Simulation summary

In the lab, MgSe (zinc blende, F-43m) shows a band gap of 4.05 eV (300 K). When NiAs-type MgSe (P6_3/mmc, #194) is calculated with an optimally tuned hybrid with spin-orbit coupling, the calculated E_gap is 3.9 eV.

When CsTa18Nb4S4 (cesium tantalum niobium sulfide) (P4/mmm, #123) is calculated with r2SCAN, the density is 12.24 g/cm3, the decomposition energy (negative if stable) is 54 meV per atom, the crystal binding energy relative to isolated atoms is 7.07 eV/atom and the D(EF) is 0.88 per eV per atom.

We ran r2SCAN on Gd1 Se3 Si1 (P2_1/c, #14) (remark: the magnetic order is undecided) and found that its net magnetic moment μ is 0.0 μB per atom.

When Ni16GaSi31H (Cm) (no spin) is calculated with r2SCAN, the enthalpy of formation is -0.3 eV/atom.

We ran r2SCAN on the (1-10) surface of Co4Sc3Cr2V3O16 (P2) and found that its surface energy σ is 1.3 J m⁻².

We ran r2SCAN on the (001) surface of InAlCl4 (indium aluminum chloride) (P2_1/c, #14) and found that its ionization energy is 7.3 eV.

When intermetallic Ta13Fe2 (Pnnm, #58) is calculated with r2SCAN, the enthalpy of formation is 0.0 eV/atom.

When filled skutterudite YFe4P12 is calculated with r2SCAN, the V/N is 14 Å³ per atom.

When Sc4NiAu3Pb4 (I-42m) is calculated with r2SCAN, the V/N is 23 Å³ per atom.

We ran r2SCAN+rVV10 on the (111) surface of In2SnTe (I-42d) and found that its surface energy σ is 0.6 J m⁻².

When Zr2SnC MAX phase is calculated with r2SCAN, the net magnetic moment μ is 0.0 μB per atom.

We ran r2SCAN on KYZrO4 (Pmc21) and found that its density is 4.70 g/cm3, its decomposition energy (negative if stable) is 2 meV per atom and its crystal binding energy relative to isolated atoms is 6.51 eV/atom.

When RhBiSb (rhodium bismuth antimonide) (P2_1/c, #14) is calculated with r2SCAN, the net magnetic moment μ is 0.0 μB per atom.

We ran r2SCAN on intermetallic NbCoGa5 (P4/mmm, #123) and found that its density is 7.84 g/cm3, its crystal binding energy relative to isolated atoms is 3.83 eV/atom and its D(EF) is 0.416 per eV per atom.

When intermetallic Au5In (R32, #155) is calculated with r2SCAN+rVV10, the calculated E_gap is 0.0 eV.

We ran r2SCAN on the (111) surface of CoNi3Si8 (cobalt nickel silicide) (Pm-3m, #221) (spin polarization neglected) and found that its work function Φ is 4.8 eV.

We ran HSE06 on Cu2 O5 Si2 (P2/c, #13) and found that its calculated lowest direct bandgap is 4.02 eV, its density is 2.95 g/cm3 and its decomposition energy (negative if stable) is 36 meV per atom.

We ran r2SCAN+rVV10 on the (100) surface of Ag1 Cs1 S1 Te2 Zr1 (Pnma, #62) and found that its surface energy σ is 0.3 J m⁻².

When Cs2TcO3F3 (P63mc) is calculated with r2SCAN+rVV10, the net magnetic moment μ is 0.0 μB per atom.

When Ni12Zn4Ga8C (nickel zinc gallium carbide) (Cmmm, #65) (spin polarization neglected) is calculated with r2SCAN, the density is 7.52 g/cm3, the crystal binding energy relative to isolated atoms is 3.85 eV/atom and the D(EF) is 0.442 per eV per atom.

We ran HSE06 on Zn3Zr2TiN6 (zinc zirconium titanium nitride) (P31m, #157) and found that its calculated lowest direct bandgap is 3.34 eV and its density is 6.02 g/cm3.

When B1 In3 O6 (Pnma, #62) is calculated with r2SCAN, the enthalpy of formation is -2.0 eV/atom.

When As1 Te1 Y1 (P4/nmm, #129) is calculated with r2SCAN, the enthalpy of formation is -1.3 eV/atom.

We ran r2SCAN on Co3B4 (cobalt boride) (Immm, #71) and found that its maximum local magnetic moment is 1.49 μ_B, its magnetization is 0.14 T, its absolute spin polarisation at the Fermi level is 19 % and its energetic preference for ferromagnetism over the lowest-lying alternative ordering is -86 meV per magnetic atom.

When TlLuO2 (thallium lutetium oxide) (R-3m, #166) is calculated with r2SCAN+rVV10, the V/N is 16 Å³ per atom.

We ran r2SCAN on B24 Ba4 K1 Na3 Se4 (C2, #5) and found that its enthalpy of formation is -0.6 eV/atom.

When Ac1 Fe1 Ge2 O7 (P3_121, #152) is calculated with r2SCAN+U, the B0 is 91 GPa.

We ran r2SCAN on the (011) surface of ThAuH (thorium gold hydride) (Cmcm, #63) and found that its surface energy σ is 1.3 J m⁻².

We ran r2SCAN on Li6MgZnP (lithium magnesium zinc phosphide) (P3m1, #156) and found that its enthalpy of formation is -0.3 eV/atom.

When Zr6Cu3Bi2Sb7 (zirconium copper bismuth antimonide) (P-4m2, #115) is calculated with r2SCAN, the shear modulus G is 46 GPa and the Young's modulus E is 120 GPa.

We ran r2SCAN on Ni3Ga2GeSi3 (Cm) and found that its net magnetic moment μ is 0.0 μB per atom.

We ran r2SCAN on CdUO4 (cadmium uranium oxide) (Cmmm, #65) and found that its enthalpy of formation is -2.7 eV/atom.